HfCo3Al2 (P-3m1), Ga substituting for Co (next to 4 Al and 4 Hf), 1 in 18; PET-OMat-S (machine-learned potential); substitutional energy 1.22 eV
alpha-tin (Fd-3m), Li on a lattice site, substituted fraction x = 1/32; r2SCAN+rVV10 (remark: doubtful); substitutional energy 1.30 eV
Sr<sub>2</sub>CuO<sub>3</sub> (distrontium cuprate) (Immm), C-for-O substitution (next to 1 Cu), substituted fraction x = 1/15; DFT-PBEsol; substitutional energy 7.80 eV
In<sub>4</sub>SSe<sub>2</sub>Te<sub>3</sub> (Cm), Br-for-Te substitution (site 1 of 3), substituted fraction x = 1/9; HSE06+D3(BJ); substitutional energy -1.17 eV